Simulation summary

With r²SCAN+U, we obtain for SrCo4O8 (C2/m) (at 300 K) a phonon thermal conductivity along the a axis of 32 W/(m K), a κ<sub>ph</sub> ∥ b of 35 W/(m K) and a c-axis lattice thermal conductivity of 11 W/(m K).